{"formula": "elemental silicon", "case": "C on a lattice site next to N in an interstitial position, charge 0, C1 symmetry, local vibrational mode: the highest of 5", "xc": "PBEsol at r²SCAN's lattice", "harmonic vibrational frequency (64-site supercell, single k-point) [1/cm]": 843}
{"formula": "I* + SiH4* → HI* + SiH3* on Si-terminated Mo3Si(110)", "xc": "RPBE//rev-vdW-DF2", "remark": "not checked against measurements", "ΔE_rxn (species adsorbed separately) [eV]": 1.12}
{"formula": "polar orthorhombic (Pca21) Hf0.5Zr0.5O2 with Sc on 6.25% of the cation sites and compensating vacancies on 1.56% of the O sites", "case": "clamped to the polar phase's (111) plane at +2% biaxial strain, in its own lowest orientation, one quasi-random Hf15Zr15Sc2O63 cell", "xc": "LDA", "remark": "not checked against measurements", "ΔE relative to the polar Pca2_1 film [meV per formula unit]": 0.0}
{"formula": "the reaction MoO(OH)Br2* → MoOBr2* + OH* on Mo(110)", "xc": "harmonic transition-state theory on r²SCAN+rVV10//rev-vdW-DF2", "remark": "the same calculation in rev-vdW-DF2 missed its lab check on barriers; further bonds break past the saddle", "log10(k1/s⁻¹), forward step, T = 200 °C": 3.2, "log10(k1/s⁻¹), forward step, T = 300 °C": 5.0, "log10(k1/s⁻¹), forward step, T = 400 °C": 6.3, "log10 of the site-normalized backward rate constant in s⁻¹ at unit coverages, 300 °C": 3.6}